When a surface In atom (bonded to 6 O; 1.7 Å below the adsorbate-free surface's top heavy atom) beside reacted acetylacetone (enol) (split into C5H7O2 (on In) and H (on O)) on bixbyite (Ia-3) In2O3 with a hydroxylated (111) face carrying bridging OH at an areal density of 3.4 nm⁻² (θ = 0.56 nm⁻²) is calculated with r2SCAN on r2SCAN+rVV10 geometries (remark: other products may be lower), the ground-state QTAIM charge of In is 1.94 e and the In Bader charge (core-hole state, incl. hole charge) is 2.38 e.

When In replacing Ir (In_{Ir}) in IrO2 in P42/mnm is calculated with r²SCAN, the Bader charge on In is 2.05 e, the μ(In) is 0 Bohr magnetons, the relaxation volume is 5.9 Å^3 and the shortest In-O interatomic distance is 2.06 Å.

We ran r2SCAN on r2SCAN+rVV10 geometries on an In atom (in CH3In; bonded to C, and to Cl and Si of the surface) of reacted InMe3 (split into CH3ClIn (with Cl from the slab, on Si) and C2H6 (with no bond to the surface)) on Si0.5Ge0.5(100)-(2×1), with one Cl on each dimer atom (coverage 0.82 per nm²) (remark: one random arrangement of the alloy; other products may be lower) and found that its ground-state QTAIM charge of In is 1.13 e, its In Bader charge (core-hole state, incl. hole charge) is 1.32 e and its core-hole-induced increase in the adsorbate's Bader electron count (overestimates CT) is 0.64.

We ran r²SCAN on indium interstitial in amorphous Cu50Zr50 (optimized from starting points in the largest free-volume pockets, avg. over sites) (remark: a learned potential made the glass) and found that its q_Bader(In) at the lowest-barrier saddle point is -0.84 e, its V_B(In) at the TS of the lowest-E_a hop is 23.6 Å^3, its m_In at the transition state (TS) of the lowest-barrier hop is 0 Bohr magnetons and its first-neighbor distance of In at the saddle of the hop with the lowest activation energy is 2.58 Å.

When indium interstitial in amorphous Hf41Si11N48 (optimized from starting points in the largest free-volume pockets, avg. over sites) is calculated with r²SCAN (remark: a learned potential made the glass), the Bader partial charge of indium at rest, not at the saddle point is -0.22 e, the V_Bader(In) at the energy minimum is 24.0 Å^3, the magnetic moment on In at its relaxed site is 0 Bohr magnetons and the separation of the indium atom from its closest neighbor in the relaxed state is 2.40 Å.

We ran r2SCAN on r2SCAN+rVV10 geometries on a surface In atom (bonded to 2 P, and to F and N of the adsorbate; 0.5 Å below the adsorbate-free surface's top heavy atom) beside reacted NF3 (split into N (on In and P), 2 × F (on P) and F (on In)) on clean InP(110) slab (θ = 0.68 nm⁻²) (remark: other products may be lower) and found that its ground-state QTAIM charge of In is 1.28 e and its In Bader charge (core-hole state, incl. hole charge) is 1.51 e.